r2SCAN-D4//ωB97X-D3(BJ) run on gas-phase dissociative ionization e⁻ + Ta(OEt)5 → Ta(OEt)4⁺ + OEt + 2 e⁻ (remark: not checked against measurements; a structure keeps a stray imaginary mode) finished: thermochemical threshold at 0 K = 8.60 eV
r2SCAN-D4//ωB97X-D3(BJ) run on dissociative attachment process e + BiF3 → F + BiF2⁻ in the gas phase (remark: not checked against measurements; a ground state's spin is unsure) finished: thermochemical threshold at 0 K = 2.69 eV
ωB97M-V//ωB97X-D3(BJ) run on gas-phase dissociative electron attachment e⁻ + InMe3(OMe2) → InMe2(OMe2) + CH3⁻ (remark: not checked against measurements) finished: thermochemical threshold at 0 K = 2.80 eV
CCSD(T)//ωB97X-D3(BJ) run on the gas-phase ion-pair formation e⁻ + MoO2(NH2)2 → MoO(NH2)2⁺ + O⁻ + e⁻ (remark: not checked against measurements; some of this molecule's thresholds have a large triples correction) finished: thermochemical threshold at 0 K = 12.35 eV
CCSD(T)//ωB97X-D3(BJ) run on gas-phase dissociative electron attachment e⁻ + Ti(NH2)2(NMe2) → Ti(NH2)(NMe2) + NH2⁻ (remark: not checked against measurements; a structure keeps a stray imaginary mode) finished: thermochemical threshold at 0 K = 3.54 eV
r2SCAN-D4//ωB97X-D3(BJ) run on dissociative attachment process e + ReCl5 → Cl + ReCl4⁻ in the gas phase (remark: not checked against measurements) finished: thermochemical threshold at 0 K = -0.37 eV
CCSD(T)//ωB97X-D3(BJ) run on DEA reaction of an isolated Al(NH3) molecule yielding Al⁻ and neutral NH3 (remark: not checked against measurements; a structure keeps a stray imaginary mode) finished: thermochemical threshold at 0 K = 0.05 eV
B2GP-PLYP-D3(BJ)//ωB97X-D3(BJ) run on ionizing electron–WO2(OH)2 collision producing WO2(OH) + OH⁺ + 2e in the gas phase (remark: not checked against measurements) finished: thermochemical threshold at 0 K = 18.11 eV
B2GP-PLYP-D3(BJ)//ωB97X-D3(BJ) run on electron-induced dipolar dissociation of gaseous Co(CO)(NO)(PF3) into Co(CO)(PF3)⁺ and NO⁻ (remark: not checked against measurements) finished: thermochemical threshold at 0 K = 8.28 eV
CCSD(T)//ωB97X-D3(BJ) run on the gas-phase ion-pair formation e⁻ + InEt3 → InEt2⁺ + C2H5⁻ + e⁻ (remark: not checked against measurements) finished: thermochemical threshold at 0 K = 8.40 eV
r2SCAN-D4//ωB97X-D3(BJ) run on dissociative attachment process e + MgH(OH) → H + Mg(OH)⁻ in the gas phase (remark: not checked against measurements) finished: thermochemical threshold at 0 K = 1.83 eV
B2GP-PLYP-D3(BJ)//ωB97X-D3(BJ) run on gas-phase dissociative ionization e⁻ + HfMeF3 → HfF3 + CH3⁺ + 2 e⁻ (remark: not checked against measurements) finished: thermochemical threshold at 0 K = 13.18 eV